First-principles data

Formula; Space group; Functional; Remark; Result
Dy2O2S; P-3m1; r2SCAN meta-GGA; no self-trapped carrier was found; hole self-trapping energy 0.00 eV
triclinic CaMgZn₂(NH₂)₃F₅; No. 1; r2SCAN meta-GGA; -; "hole self-trapping energy 1.85 eV; depth of the self-trapped hole's level 3.68 eV"